DFT-r2SCAN gives Ga2In2PdMg5 (space group #127) a volume-specific absorption cross-section σ_abs/V of a small sphere in H₂O (400–700 nm) of 11 μm²/μm³ and a volume-specific absorption cross-section σ_abs/V of a small sphere in H₂O (700–1350 nm) of 1.9 μm²/μm³.
DFT-r2SCAN gives InPd6Te2 (space group #189) a volume-specific absorption cross-section σ_abs/V of a small sphere in H₂O (400–700 nm) of 18 μm²/μm³ and a volume-specific absorption cross-section σ_abs/V of a small sphere in H₂O (700–1350 nm) of 4.9 μm²/μm³.
DFT-r2SCAN predicts that Zn3Cu8Sr3 (space group #71) has a volume-specific absorption cross-section σ_abs/V of a small sphere in H₂O (400–700 nm) of 29 μm²/μm³ and a volume-specific absorption cross-section σ_abs/V of a small sphere in H₂O (700–1350 nm) of 3.9 μm²/μm³.
DFT-r2SCAN gives BiGa2Rh5Y2 (space group #127) a volume-specific absorption cross-section σ_abs/V of a small sphere in H₂O (400–700 nm) of 16 μm²/μm³ and a volume-specific absorption cross-section σ_abs/V of a small sphere in H₂O (700–1350 nm) of 4.4 μm²/μm³.
r2SCAN+rVV10 gives SnAuSb2 (space group #65) a volume-specific absorption cross-section σ_abs/V of a small sphere in H₂O (400–700 nm) of 5.9 μm²/μm³ and a volume-specific absorption cross-section σ_abs/V of a small sphere in H₂O (700–1350 nm) of 1.2 μm²/μm³.
DFT-r2SCAN predicts that Ga6In5 (space group #12) has a volume-specific absorption cross-section σ_abs/V of a small sphere in H₂O (400–700 nm) of 4.2 μm²/μm³ and a volume-specific absorption cross-section σ_abs/V of a small sphere in H₂O (700–1350 nm) of 1.2 μm²/μm³.
DFT-r2SCAN predicts that MnFeB2 (space group Pmn21) has a volume-specific absorption cross-section σ_abs/V of a small sphere in H₂O (400–700 nm) of 15 μm²/μm³ and a volume-specific absorption cross-section σ_abs/V of a small sphere in H₂O (700–1350 nm) of 4.6 μm²/μm³.
DFT-r2SCAN predicts that TiAl3-type InPd3 (space group #139) has a volume-specific absorption cross-section σ_abs/V of a small sphere in H₂O (400–700 nm) of 20 μm²/μm³ and a volume-specific absorption cross-section σ_abs/V of a small sphere in H₂O (700–1350 nm) of 5.1 μm²/μm³.